Calculations on W₂MoSi₆ (C222) (+2.4% biaxial strain in the (100) plane) with DFT-r2SCAN yield a volume of 14 Å^3/atom.